Computed values

r²SCAN on r²SCAN+rVV10 geometries gives a Cl atom (bonded to Mo) of intact adsorbed MoCl5 on clean Rh(111) surface (adsorbed at an areal density of 1.01/nm²) (remark: includes a rearrangement of the slab) a Q_Bader of Cl (ground state) of -0.50 e. r²SCAN gives a pair made of a Cl dopant on a S site and a C dopant on a S site in 2H-MoS₂ (2H polytype, at the measured lattice, charge +1, atom: Cl with 3 Mo at 2.52 Å, 1 C at 2.72 Å and 6 S at 3.20 to 3.21 Å, part of the defect) a QTAIM atomic charge of Cl in the ground state of -0.48 e. r²SCAN predicts that Al on Si's site next to Cl on C's site in 4H-SiC (space group P63mc) (4H polytype, charge 0, on the Si site with 4 C at 1.89 to 1.90 Å and the C site with 4 Si at 1.88 to 1.90 Å, atom: Cl with 3 Si at 2.23 to 2.60 Å and 1 Al at 2.28 Å, part of the defect) has a QTAIM atomic charge of Cl in the ground state of -0.94 e. r²SCAN on r²SCAN+rVV10 geometries gives a Cl atom (in a molecule with no bond to the surface; bonded to W; one of 6 alike) of intact adsorbed WCl6 on amorphous SiO2 with 4.1 OH per nm² (coverage 0.69 per nm²) (remark: one small patch, and a learned potential made the glass; the surface is metastable, as it has a lower form) a Q_Bader of Cl (ground state) of -0.41 e and a difference between the highest and lowest initial-state Cl 2p3/2 shifts of like atoms of 0.71 eV. r²SCAN on r²SCAN+rVV10 geometries predicts that a surface Cl atom (bonded to Hf of the adsorbate; 0.1 Å above the adsorbate-free surface's top heavy atom) beside reacted Hf(NMe2)4 (turned into C8H24ClHfN4 (with Cl from the slab, on Ge)) on Cl-covered Ge(100)-p(2×1) with all dimers doubly occupied (one Cl per dimer Ge) (adsorbed at an areal density of 0.78/nm²) (remark: other products may be lower) has a Q_Bader of Cl (ground state) of -0.70 e and a Q_Bader of Cl (final state, incl. core-hole charge) of -0.04 e. r²SCAN on r²SCAN+rVV10 geometries predicts that a Cl atom (bonded to Hf) of intact adsorbed HfCl4 on clean anatase TiO₂(101) surface (adsorbed at an areal density of 0.86/nm²) has a Q_Bader of Cl (ground state) of -0.59 e, a Q_Bader of Cl (final state, incl. core-hole charge) of 0.11 e and an increase in the adsorbate's Bader electron population with the core hole (an overestimate of the charge transfer) of 0.28. r²SCAN on r²SCAN+rVV10 geometries predicts that a Cl atom (in Cl3Si; bonded to Si, and to Ru of the surface; one of 2 alike) of the adsorbed product of the step SiCl4 → SiCl3* + Cl* on clean Ru(0001) surface (adsorbed at an areal density of 0.99/nm²) (remark: the product may have lower forms) has a Q_Bader of Cl (ground state) of -0.67 e, a Q_Bader of Cl (final state, incl. core-hole charge) of -0.09 e and an increase in the adsorbate's Bader electron population with the core hole (an overestimate of the charge transfer) of 0.66. r²SCAN on r²SCAN+rVV10 geometries gives a Cl atom (in AlCl2; bonded to Al; one of 2 alike) of the adsorbed product of the step O-H* + AlCl3 → O-AlCl2* + HCl on hydroxylated wurtzite ZnO(10-10), with 3.0 terminal OH, 3.0 bridging OH and 3.0 H2O per nm² (coverage 0.75 per nm²) (remark: the product may have lower forms) a Q_Bader of Cl (ground state) of -0.80 e, a Q_Bader of Cl (final state, incl. core-hole charge) of 0.01 e, an increase in the adsorbate's Bader electron population with the core hole (an overestimate of the charge transfer) of 0.16 and a difference between the highest and lowest initial-state Cl 2p3/2 shifts of like atoms of 0.22 eV. r²SCAN on r²SCAN+rVV10 geometries predicts that a Cl atom (in Cl3Si; bonded to Si; one of 6 alike) of the adsorbed product of the step Si2Cl6 → SiCl3* + SiCl3* (SiCl3 = trichlorosilyl) on pristine GaAs(110) (adsorbed at an areal density of 0.74/nm²) (remark: the product may have lower forms) has a Q_Bader of Cl (ground state) of -0.74 e, a Q_Bader of Cl (final state, incl. core-hole charge) of -0.04 e, an increase in the adsorbate's Bader electron population with the core hole (an overestimate of the charge transfer) of 0.26 and a difference between the highest and lowest initial-state Cl 2p3/2 shifts of like atoms of 0.99 eV. r²SCAN predicts that interstitial Cl in TiAl (space group P4/mmm) (most stable site, Cl next to 1 Al and 4 Ti, host Al displaced off the lattice sites) (remark: run without spin, though r2SCAN would give the crystal moments) has a q_Bader(Cl) of -1.35 e and a Cl Bader volume of 17.2 Å3. r²SCAN on r²SCAN+rVV10 geometries gives a Cl atom (bonded to Hf; one of 4 alike) of intact adsorbed HfCl4 on (0001) surface of β-Si₃N₄ with 6.0 F/nm² and 6.0 NH/nm² (adsorbed at an areal density of 0.67/nm²) a Q_Bader of Cl (ground state) of -0.58 e, a Q_Bader of Cl (final state, incl. core-hole charge) of 0.12 e, an increase in the adsorbate's Bader electron population with the core hole (an overestimate of the charge transfer) of 0.05 and a difference between the highest and lowest initial-state Cl 2p3/2 shifts of like atoms of 0.25 eV. r²SCAN on r²SCAN+rVV10 geometries predicts that a Cl atom (bonded to Al of the surface) of reacted SiMe3Cl (split into C3H9Si (on O) and Cl (on Al)) on OH-terminated α-Al₂O₃(0001) with terminal and bridging OH densities of 5.1 and 5.1 nm⁻², respectively (adsorbed at an areal density of 0.73/nm²) (remark: other products may be lower) has a Q_Bader of Cl (ground state) of -0.82 e, a Q_Bader of Cl (final state, incl. core-hole charge) of 0.02 e and an increase in the adsorbate's Bader electron population with the core hole (an overestimate of the charge transfer) of 0.13. r²SCAN on r²SCAN+rVV10 geometries predicts that a Cl atom (bonded to 4 Cu of the surface) of the adsorbed product of the step WCl5 → WCl4* + Cl* on clean Cu(100) surface (adsorbed at an areal density of 0.99/nm²) (remark: may be in another magnetic state; the product may have lower forms) has a Q_Bader of Cl (ground state) of -0.56 e, a Q_Bader of Cl (final state, incl. core-hole charge) of -0.04 e and an increase in the adsorbate's Bader electron population with the core hole (an overestimate of the charge transfer) of 0.62. r²SCAN on r²SCAN+rVV10 geometries gives a Cl atom (in Cl4Nb; bonded to Nb, and to Ir of the surface; Cl-Nb 2.82 Å, Cl-surface Ir 2.41 Å) of reacted NbCl5 (split into Cl4Nb (on Ir and O) and Cl (on Ir)) on (2×2) phase of fcc-site O on Ir(111) at 1/4 ML coverage (adsorbed at an areal density of 0.98/nm²) (remark: other products may be lower) a Q_Bader of Cl (ground state) of -0.44 e, a Q_Bader of Cl (final state, incl. core-hole charge) of 0.02 e and an increase in the adsorbate's Bader electron population with the core hole (an overestimate of the charge transfer) of 0.69.